First-principles data

Crystal, Theory, Result
Al12Ga20In4N36 doped with cadmium, VASP (PBE+U), barrier to hole capture 0.0806 eV; luminescence energy 2.38 eV
Al3Ga33N36 doped with zinc, VASP (PBE+U), barrier to hole capture 0.0548 eV; luminescence energy 2.52 eV
Al17Ga13In6N36 doped with mercury, VASP (HSE06 on PBE+U geometries), barrier to hole capture 0.413 eV; DLTS peak temperature 545 K; luminescence energy 2.08 eV
Ga30In6N36 doped with arsenic, "HSE06 configuration-coordinate curves (equal parabolas), with PBE+U band edges corrected to HSE06", barrier to hole capture 0.0865 eV
Al15Ga21N36 doped with calcium, "HSE06 configuration-coordinate curves (equal parabolas), with PBE+U band edges corrected to HSE06", barrier to hole capture 0.140 eV
Al18Ga18N36 doped with barium, "HSE06 configuration-coordinate curves (equal parabolas), with PBE+U band edges corrected to HSE06", barrier to hole capture 0.646 eV
Al4Ga32N36 doped with phosphorus, "HSE06 configuration-coordinate curves (equal parabolas), with PBE+U band edges corrected to HSE06", barrier to hole capture 0.00436 eV
Hg-O defect in GaN, VASP (PBE+U), barrier to hole capture 0.0257 eV; luminescence energy 2.59 eV; radiative electron capture coefficient 3.50 10⁻¹³ cm³/s